Calculations on monoclinic SSeW (Pm, monoclinic) with LDA yield a mean electron effective mass of 0.52 electron masses.
With r2SCAN, we obtain for Ba3SiS5 (P-43m) a mean electron effective mass of 0.65 electron masses.